- monoclinic Hg<sub>2</sub>InSe (C2/m, monoclinic): vdW-DF2 (remark: doubtful: it includes the strain energy of another functional's geometry) ΔE<sub>f</sub> -0.1 eV/atom
- monoclinic Nb<sub>4</sub>S<sub>5</sub>Se<sub>3</sub> (Cm, monoclinic): r²SCAN-L (remark: doubtful: it includes the strain energy of another functional's geometry) ΔE<sub>f</sub> -1.1 eV/atom
- orthorhombic BiKMg<sub>2</sub>RbSb (Imm2, orthorhombic): r²SCAN+rVV10 (remark: doubtful: it includes the strain energy of another functional's geometry) ΔE<sub>f</sub> -0.7 eV/atom
- triclinic Cd<sub>5</sub>Hg<sub>3</sub>O<sub>8</sub> (P1, triclinic): r²SCAN+D3(BJ) ΔE<sub>f</sub> -0.9 eV/atom
- orthorhombic BaPb<sub>2</sub> (Pnma, orthorhombic): r²SCAN+SOC ΔE<sub>f</sub> -0.7 eV/atom
- Ba2Y2Ge2O (I4/mmm): SevenNet-0 (machine-learned potential) ΔE<sub>f</sub> -1.4 eV/atom
- hexagonal PdYZn (P-62m, hexagonal): WC (remark: doubtful: it includes the strain energy of another functional's geometry) ΔE<sub>f</sub> -0.8 eV/atom
- orthorhombic Sn<sub>2</sub>Sr<sub>3</sub>Zn<sub>2</sub> (Immm, orthorhombic): PET-OMat-S (machine-learned potential) ΔE<sub>f</sub> -0.5 eV/atom
- monoclinic Mg<sub>4</sub>Se<sub>4</sub>SnTe (Cm, monoclinic): PET-OMat-S (machine-learned potential) ΔE<sub>f</sub> -0.9 eV/atom
- 1T-tantalum disulphide: rev-vdW-DF2 ΔE<sub>f</sub> -1.2 eV/atom [expt.: TaS2 (phase not stated): formation enthalpy -354 kJ/mol (298.15 K)]
- Ag2CdSiS2Se2 (Fmm2): r2SCAN ΔE<sub>f</sub> -0.5 eV/atom
- sigma-Ni2P2O7 (P21/c): PBEsol (remark: not the ground state) ΔE<sub>f</sub> -1.7 eV/atom
- Ti8CdCu3 (C2/m): optB88-vdW (remark: doubtful: it includes the strain energy of another functional's geometry) ΔE<sub>f</sub> -0.1 eV/atom
- Fe3Co2Ni5 (P3m1): HSE06 (remark: doubtful) ΔE<sub>f</sub> 0.0 eV/atom
- rhombohedral AlCoNiPt (R3m, rhombohedral): MACE-MPA-0 (machine-learned potential) ΔE<sub>f</sub> -0.2 eV/atom
- monoclinic Rh<sub>5</sub>Sn (C2/m, monoclinic): r2SCAN ΔE<sub>f</sub> -0.1 eV/atom